compound & symmetry & system & functional & remark & result \\
\hline
PdMgY2O5 & Pc & - & DFT-r2SCAN & - & average volume per atom 13 A^3/atom \\
GeNbO4 & C2/m & - & DFT-r2SCAN & - & theoretical bandgap 0.8 eV \\
TiPb2O6 & P2/c & - & r2SCAN+rVV10 & - & average volume per atom 12 A^3/atom \\
Ca3La12Ni5N15 & P2 & - & DFT-r2SCAN & - & shear modulus of elasticity 52 GPa; tensile modulus 137 GPa \\
HgNdCsPo3 & Cmcm & - & r2SCAN+rVV10 & - & shear modulus of elasticity 12 GPa; tensile modulus 30 GPa \\
ZnLu2O4 & Pnma & - & DFT-r2SCAN & - & magnetic moment 0.0 μB/atom \\
LaScB6H24 & Fm-3 & - & DFT-HSE06 & - & frequency of the most intense Raman mode above 50 cm⁻¹ calculated with HSE06 2344 1/cm; HSE06 Raman efficiency of the most intense line above 50 cm⁻¹ 420.8 10⁻⁹ per cm and steradian; total Raman dS/dΩ (HSE06, non-LO modes with ω > 50 cm⁻¹) 900.4 10⁻⁹ per cm and steradian; area of the dominant Raman line normalised to that of the whole spectrum, from the HSE06 hybrid functional 47 %; highest Γ-point phonon frequency without LO–TO splitting (HSE06) 2451 1/cm \\
Ga2SbAs & I-42d & (102) surface & r2SCAN+rVV10 & - & specific surface energy 0.8 J m-2 \\
(010)-oriented BeNa2O2 surface & Ibam & - & DFT-r2SCAN & - & specific surface energy 0.7 J m-2 \\
Ba2Sm2MnFe2ScO11 & P21 & - & DFT-r2SCAN & - & ΔE_f -2.9 eV per atom \\
Cu3LaSr2O6 & Pmma & - & DFT-HSE06 & - & theoretical direct band gap 2.71 eV; density 5.72 g/cm³; energy above the convex hull of competing phases 56 meV per atom \\
SrSmCrRuO6 & P21 & - & DFT-r2SCAN & 4f moments left out & maximum local magnetic moment 2.27 μ_B; J_s 0.00 T; ferromagnetic stabilization energy relative to the lowest competing magnetic order -50 meV per magnetic atom \\
ScVO4 & P2/c & - & DFT-r2SCAN & - & magnetic moment 0.0 μB/atom \\
WFeBa3N5 & C2/m & - & DFT-r2SCAN & - & maximum local magnetic moment 3.31 μ_B; J_s 0.00 T; ferromagnetic stabilization energy relative to the lowest competing magnetic order -53.2 meV per magnetic atom \\
MnCoGa4 & P4/mmm & double counting: fixed, bands: pbesol, kelvin: 600 & PBEsol+DMFT at 600 K with a fixed double counting, paramagnetic & - & band gap of the paramagnetic state from DMFT 0.0 eV; long-time local moment from DMFT 2.50 μ_B; equal-time local moment from DMFT 2.95 μ_B \\
Be4NiO5 & Pmn21 & - & DFT-r2SCAN & - & bulk modulus 216 GPa \\